Computed values

1. OH-terminated amorphous HfO2 (6.7 OH nm⁻²), 1-octanethiol adsorbed, slab cell with a surface area of 2.39 nm²: r2SCAN+rVV10 (remark: one patch of a glass that a learned potential made) shortest S–Hf distance between the molecule and the surface (S in the molecule, Hf in the surface) 2.94 Å, q_Bader of the adsorbed molecule 0.03 e